ZnS (101̄0) (P6₃mc) [4H polytype]/ZrS₂ (0001) (P3̄m1) interface / r2SCAN+rVV10 / work of separation W_sep: 0.294 J/m2 / smallest cross-interface atomic separation: 2.56 Å / interface dipole potential: 0.506 eV
Ti (0001) (P6₃/mmc)/Hf₂S (0001) (P6₃/mmc) interface / r2SCAN+rVV10 / work of separation W_sep: 4.05 J/m2 / smallest cross-interface atomic separation: 2.78 Å / contact potential: 0.207 eV
SrPd₂ (110) (Fd3̄m)/GaP (110) (F4̄3m) interface / r2SCAN+rVV10 (remark: this method failed a lab check: work of separation) / work of separation W_sep: 1.81 J/m2
Pt (111) (Fm3̄m)/Al₄C₃ (0001) (R3̄m) interface / r2SCAN+rVV10 (remark: this method failed a lab check: work of separation) / work of separation W_sep: 2.21 J/m2
Pm-3m HoHg(110) on Fd-3m TiW(110) [bcc (110)] / r2SCAN+rVV10 / work of separation W_sep: 2.98 J/m2 / smallest cross-interface atomic separation: 2.92 Å / contact potential: -0.841 eV
C2/c YNbO4(010) on P2/c YTaO4(010) / r2SCAN+rVV10 / work of separation W_sep: 1.96 J/m2 / smallest cross-interface atomic separation: 2.35 Å / interface dipole potential: -0.156 eV
V₃B₄ (001) (Immm)/InGaAs₂ (001) (P4̄m2) [zincblende (100)] interface / r2SCAN+rVV10 (remark: this method failed a lab check: work of separation) / work of separation W_sep: 2.54 J/m2